PET-OMat-S (machine-learned potential) predicts that CrFe4Pt (space group F-43m) has a lowest optical phonon at the zone centre (negative if imaginary) of 122.2 cm⁻¹.

PBEsol predicts that ceria (cerium dioxide) has a lowest optical phonon at the zone centre (negative if imaginary) of 279.8 cm⁻¹.

HSE06 predicts that Tl2SeSO5 (space group P1) has a lowest optical phonon at the zone centre (negative if imaginary) of 26.62 cm⁻¹.

BEEF-vdW predicts that AlInSc2N4 (space group C2/m) has a lowest optical phonon at the zone centre (negative if imaginary) of 143.0 cm⁻¹.

In the lab, unstrained ZnS (phase not stated) shows an electronic permittivity of 5.13 and a refractive index of 2.356 (Ag-activated). SG4 gives wurtzite zinc sulphide (space group P6_3mc) ([0001]–[1-100] shear strain: +0.75%) a lowest optical phonon at the zone centre (negative if imaginary) of 65.33 cm⁻¹, a mean electronic relative permittivity of 5.955 and a long-wavelength refractive index (mean over directions) of 2.440.

r2SCAN predicts that Cu2CdTiS4 (space group I-42m) (-0.5% uniaxial strain along [100]) has a lowest optical phonon at the zone centre (negative if imaginary) of 61.84 cm⁻¹.

r2SCAN predicts that Ta2WSiC4 (space group P3m1) (+1.6% biaxial strain in the (0001) plane, other dimensions held) has a lowest optical phonon at the zone centre (negative if imaginary) of 61.16 cm⁻¹.

r2SCAN gives Cu3SbS4 (space group P-43m) a lowest optical phonon at the zone centre (negative if imaginary) of 74.98 cm⁻¹.